Compound  Symmetry  Case  Method  Co surface-atom displacement along the outward normal, referenced to the slab center [angstrom]  Pd surface-atom displacement along the outward normal, referenced to the slab center [angstrom]  P surface-atom displacement along the outward normal, referenced to the slab center [angstrom]
(100)-oriented CoPdP surface  P4/nmm, tetragonal  half a plane of CoPdP termination above CoPdP  DFT (r2SCAN)  -0.13  -0.41  -0.06